At the DFT (r2SCAN) level, an YWO3N(001) slab in P41 shows a surface energy of 0.9 J m⁻².